{"compound": "CaGaSi", "space_group": "P-6m2", "method": "r2SCAN+rVV10", "heat of formation [eV/atom]": -0.5}
{"compound": "Gd2SnBr2", "space_group": "P-3m1", "method": "r2SCAN+rVV10", "heat of formation [eV/atom]": -1.5}
{"compound": "Mg4P2Te", "space_group": "I-4m2", "method": "DFT-HSE06", "heat of formation [eV/atom]": -0.8}
{"compound": "NaCu2TaSe4", "space_group": "P-42m", "method": "r2SCAN+rVV10", "heat of formation [eV/atom]": -0.7}
{"compound": "Na2GaAlSi2O8", "space_group": "P-4", "method": "DFT-r2SCAN", "heat of formation [eV/atom]": -2.7}
{"compound": "alpha-silver gallate", "space_group": "R-3m", "method": "r2SCAN+rVV10", "heat of formation [eV/atom]": -1.5}
{"compound": "TlBrF4", "space_group": "P21/c", "method": "r2SCAN+rVV10", "heat of formation [eV/atom]": -1.5}
{"compound": "zirconium(II) chloride (ZrCl2)", "space_group": "C2/m", "method": "r2SCAN+rVV10", "heat of formation [eV/atom]": -2.0, "experiment": "ZrCl2 (phase not stated): formation enthalpy = -120 kcal/mol, or -1.73 eV/atom (single crystal, 298.15 K)"}
{"compound": "AlPO4", "space_group": "Cmcm", "method": "DFT-r2SCAN", "heat of formation [eV/atom]": -2.8, "experiment": "AlPO4 (phase not stated): formation enthalpy = -1733.8 kJ/mol (single crystal, 298 K)"}
{"compound": "BaPd2BiSb", "space_group": "P4/nmm", "method": "DFT-r2SCAN", "heat of formation [eV/atom]": -0.8}
{"compound": "Ba2Rh3Bi", "space_group": "R-3m", "method": "DFT-r2SCAN", "heat of formation [eV/atom]": -0.4}
{"compound": "BaSbI", "space_group": "P21/m", "method": "HSE06+D3", "heat of formation [eV/atom]": -1.5}
{"compound": "HgAlS2", "space_group": "C2", "method": "r2SCAN+rVV10", "heat of formation [eV/atom]": -0.8}
{"compound": "CaScFeH6", "space_group": "F-43m", "method": "DFT-r2SCAN", "heat of formation [eV/atom]": -0.5}
{"compound": "β′-Ni2TiAl", "method": "DFT-PBE", "heat of formation [eV/atom]": -0.6}
{"compound": "MnCoAs", "space_group": "Pnma", "method": "DFT-r2SCAN", "heat of formation [eV/atom]": -0.3}